DFT results

Mg₂WN₃ (space group C2/c, No. 15) | r2SCAN | volume: 11.8 Å³/atom
Ca₃Ag₂Sn₂As₄ (space group P-3m1, No. 164) | r2SCAN+rVV10 | volume: 25.2 Å³/atom
Th₂NAsO (space group P1, No. 1) | MACE-MPA-0+D3(BJ) (machine-learned potential) | volume: 19.4 Å³/atom
Ba₃Y₂MoO₉ (space group P-3m1, No. 164) | r2SCAN-L | hole mass (harmonic mean over directions): 1.334 m_e
Ti2VSSe5 (space group P3m1) | PBEsol+DMFT | largest lasting moment of a d shell in the paramagnet: 0.995 μB | largest instantaneous moment of a d shell: 2.017 μB | mass enhancement of the quasiparticles: 1.861
Pt₂Al₃ (space group P6₃/mmc, No. 194), at 9 GPa | PET-OMat-S (machine-learned potential) | volume: 16.4 Å³/atom
Au₂InGaTe₄ (space group I-42m, No. 121) | HSE06 | energy of formation: -0.32 eV/atom
Mn₂Pt₃Au₃ (space group Pmmm, No. 47) | MACE-MPA-0 (machine-learned potential) | shear modulus (Hill average): 53.11 GPa | Young's modulus (Hill average): 144.2 GPa | Poisson's ratio (Hill average): 0.358 | longitudinal speed of sound in a polycrystal: 3.820 km/s | transverse speed of sound in a polycrystal: 1.798 km/s | elastic Debye temperature: 237.8 K
borazine (BNH₂), at 1 GPa | HSE06+D3(BJ) | computed smallest direct gap: 6.625 eV | hole mass (harmonic mean over directions): 4.988 m_e
VCuO₂ (space group P6₃/mmc, No. 194), on the lattice of ScCuO2 | PBEsol (remark: doubtful) | largest spin moment on one atom: 1.587 μB
C₂H₆Br₂SSe (space group P2₁/c, No. 14), at 1.5 GPa | rVV10 (remark: without LO-TO splitting) | top optical phonon: 3100 cm-1
LaPd5Al4 (space group P4/mmm) | PBEsol | density of states within about 0.2 eV of the Fermi level: 0.355 states/eV per atom | shear modulus (Hill average): 51.24 GPa | Young's modulus (Hill average): 137.2 GPa | elastic constant C11: 169.5 GPa | elastic constant C12: 129.6 GPa | elastic constant C13: 111.7 GPa